Calculated properties

[SCAN] Al2TaNbN4O2 in P1, Si substituting for N (site 3 of 4), 1 in 12 (remark: doubtful: it includes the strain energy of another functional's geometry): substitution energy E_sub = 5.46 eV
[GGA-PBEsol] Mg2TeSe in P-4m2, I substituting for Te, 1 in 8 (remark: doubtful: it includes the strain energy of another functional's geometry): substitution energy E_sub = 0.91 eV
[WC] ZnAl2Se4 in I-4, Cd substituting for Al (site 1 of 2), 1 in 10 (remark: doubtful: it includes the strain energy of another functional's geometry): substitution energy E_sub = 2.11 eV
[SevenNet-l3i5 (machine-learned potential)] SiGe in P-1, B substituting for Si (next to 1 Ge and 3 Si), 1 in 16: substitution energy E_sub = 0.52 eV
[GGA-PBEsol] trigonal In₂GaAlN₄ in P3m1, Si_{Al} center, 1 in every 4 substituted: substitution energy E_sub = 1.47 eV
[PBE+D3(BJ)] monoclinic TiPtSTe₃ in Pm, Bi_{Te} center (site 2 of 3), 1 in every 12 substituted: substitution energy E_sub = 0.24 eV
[WC] SiCO4 in P21, Ga substituting for C, 1 in 4 (remark: doubtful: it includes the strain energy of another functional's geometry): substitution energy E_sub = -1.13 eV
[r2SCAN meta-GGA] rhombohedral Sc₂GaAlO₆ in R3, Sn_{Ga} center, 1 in every 4 substituted: substitution energy E_sub = 2.98 eV
[MACE-MPA-0 (machine-learned potential)] hexagonal Ge₃Si₃N₈ in P6̄, S_{N} center (next to 1 Ge and 2 Si), 1 in every 24 substituted: substitution energy E_sub = 2.49 eV
[LAK] As₂Te₃, Se_{As} center (6-fold site) in a sheet, 1 in every 12 substituted (remark: doubtful: it includes the strain energy of another functional's geometry): substitution energy E_sub = 0.96 eV
[DFT-LDA] hexagonal WSeS in P6̄m2, Mo_{W} center (next to 6 Se), 1 in every 12 substituted (remark: doubtful: it includes the strain energy of another functional's geometry): substitution energy E_sub = -0.49 eV
[r2SCAN meta-GGA] hexagonal-diamond Ge in P63/mmc, In substituting for Ge, 1 in 36 (remark: doubtful: it includes the strain energy of another functional's geometry): substitution energy E_sub = 0.58 eV
[PET-OMAD-S (machine-learned potential)] hexagonal HfSeTe in P6̄m2, W_{Hf} center (next to 6 Se), 1 in every 8 substituted (remark: doubtful: it includes the strain energy of another functional's geometry): substitution energy E_sub = 3.14 eV
[rVV10] WMo3S4Te4 in P3m1, Se substituting for S (site 3 of 4), 1 in 16: substitution energy E_sub = 0.40 eV
[LAK] tetragonal KNa₂BN₂ in I4/mmm, Pb_{Na} center, 1 in every 10 substituted (remark: doubtful: it includes the strain energy of another functional's geometry): substitution energy E_sub = 3.02 eV
[SevenNet-l3i5 (machine-learned potential)] NbWS3Se in P3m1, Sb substituting for W, 1 in 4 (remark: doubtful: it includes the strain energy of another functional's geometry): substitution energy E_sub = 3.45 eV
[r2SCAN meta-GGA] MgCdS2 in P4/mmm, I substituting for S (next to 2 Cd and 4 Mg), 1 in 16: substitution energy E_sub = 1.85 eV
[r2SCAN meta-GGA] LaTa3O9 in C2/m, Cl substituting for O (site 2 of 7), 1 in 18 (remark: doubtful: it includes the strain energy of another functional's geometry): substitution energy E_sub = 3.54 eV
[r2SCAN meta-GGA] rhombohedral ScBiO₃ in R3c, Zr_{Sc} center, 1 in every 6 substituted: substitution energy E_sub = 1.51 eV
[SevenNet-l3i5 (machine-learned potential)] hexagonal Tl₃AsO₄ in P6₃, Sn_{As} center, 1 in every 4 substituted: substitution energy E_sub = 1.27 eV
[GGA-PBE] Zr₂AlN MAX phase, C_{N} center, 1 in every 8 substituted: substitution energy E_sub = 1.39 eV
[GGA-PBEsol] orthorhombic Hf₂ZrSnO₈ in Pmmm, La_{Hf} center (site 1 of 2), 1 in every 4 substituted: substitution energy E_sub = 3.96 eV
[PET-OMAD-S+D3(BJ) (machine-learned potential)] monoclinic Ga₆As₅Bi in Cm, Si_{Ga} center (site 2 of 6), 1 in every 18 substituted: substitution energy E_sub = 0.72 eV
[PET-OMat-S (machine-learned potential)] hexagonal Hf₂Ru₂AsP in P6̄, Ge_{As} center (next to 6 Hf and 3 Ru), 1 in every 6 substituted: substitution energy E_sub = 0.22 eV
[r2SCAN meta-GGA] hexagonal In₂GaAlO₆ in P6̄m2, Pb_{In} center, 1 in every 6 substituted: substitution energy E_sub = 3.00 eV
[GGA-PBEsol] Cr3Ga in Pm-3n, Zn substituting for Ga, 1 in 8: substitution energy E_sub = 0.90 eV
[SCAN] MgMnO2 in C2/m, Fe substituting for Mn, 1 in 8 (remark: doubtful: it includes the strain energy of another functional's geometry): substitution energy E_sub = 1.21 eV
[r2SCAN meta-GGA] BeTeO4 in I-4, Au substituting for Be, 1 in 5: substitution energy E_sub = 7.35 eV
[PET-OMat-S (machine-learned potential)] cubic WS₃ in Pm3̄m, Mo_{W} center, 1 in every 8 substituted: substitution energy E_sub = 0.06 eV
[GGA-PBEsol] hexagonal Nb₃CN₂ in P6̄m2, P_{C} center, 1 in every 4 substituted: substitution energy E_sub = 0.40 eV
[MACE-MPA-0 (machine-learned potential)] monoclinic Sr₂HfRuO₆ in C2/m, La_{Sr} center, 1 in every 8 substituted: substitution energy E_sub = -1.49 eV
[SevenNet-l3i5+D3(BJ) (machine-learned potential)] rhombohedral MgCdSn₂O₆ in R3, Sb_{Sn} center (site 1 of 2), 1 in every 8 substituted: substitution energy E_sub = 1.16 eV